DFT results

At the r2SCAN+U level, VTiInF6 (C2/c) shows a field gradient Vzz (In) of -2.23 ×10²¹ V/m², a field gradient's asymmetry (In) of 0.44, a quadrupole coupling size (In) of 41.6 MHz, a highest NQR line (In) of 6.83 MHz, a field gradient Vzz (Ti) of 8.05 ×10²¹ V/m² and a field gradient's asymmetry (Ti) of 0.28.
At the r²SCAN level, Ti2AgS4 (Fd-3m) shows a field gradient Vzz (Ag) of 0.00 ×10²¹ V/m², a field gradient Vzz (Ti) of 1.11 ×10²¹ V/m², a field gradient's asymmetry (Ti) of 0.00, a quadrupole coupling size (Ti) of 6.64 MHz, a highest NQR line (Ti) of 1.42 MHz and a field gradient Vzz (S) of 1.78 ×10²¹ V/m².
At the r2SCAN+rVV10 level, LaTe (P63/mmc) shows a field gradient Vzz (La) of -7.75 ×10²¹ V/m², a field gradient's asymmetry (La) of 0.00, a quadrupole coupling size (La) of 38.6 MHz, a highest NQR line (La) of 8.27 MHz, a field gradient Vzz (Te) of 4.55 ×10²¹ V/m² and a field gradient's asymmetry (Te) of 0.00.
At the r2SCAN+rVV10 level, SrHI2 (C2/m) shows a field gradient Vzz (Sr) of 2.15 ×10²¹ V/m², a field gradient's asymmetry (Sr) of 0.16, a quadrupole coupling size (Sr) of 15.9 MHz, a highest NQR line (Sr) of 2.64 MHz, a field gradient Vzz (H) of 3.07 ×10²¹ V/m² and a field gradient's asymmetry (H) of 0.05.
According to r2SCAN+rVV10, VS4I (P-1) has a field gradient Vzz (I) of 91.9 ×10²¹ V/m², a field gradient's asymmetry (I) of 0.06, a quadrupole coupling size (I) of 1529 MHz and a highest NQR line (I) of 458 MHz.
According to r²SCAN, Zr2Pd2GaBi (I-42d) has a field gradient Vzz (Zr) of 3.43 ×10²¹ V/m², a field gradient's asymmetry (Zr) of 0.93, a quadrupole coupling size (Zr) of 14.6 MHz, a highest NQR line (Zr) of 3.91 MHz, a field gradient Vzz (Ga) of -1.18 ×10²¹ V/m² and a field gradient's asymmetry (Ga) of 0.00.
At the r²SCAN level, Al2Ni4NbSc (P4/mmm) shows a field gradient Vzz (Sc) of -0.34 ×10²¹ V/m², a field gradient's asymmetry (Sc) of 0.00, a quadrupole coupling size (Sc) of 1.81 MHz, a highest NQR line (Sc) of 0.388 MHz, a field gradient Vzz (Nb) of -0.11 ×10²¹ V/m² and a field gradient's asymmetry (Nb) of 0.00.
At the r2SCAN+rVV10 level, AuAlSe2 (I-42m) shows a field gradient Vzz (Al) of 0.59 ×10²¹ V/m², a field gradient's asymmetry (Al) of 0.00, a quadrupole coupling size (Al) of 2.09 MHz, a highest NQR line (Al) of 0.626 MHz, a field gradient Vzz (Se) of -11.1 ×10²¹ V/m² and a field gradient's asymmetry (Se) of 0.35.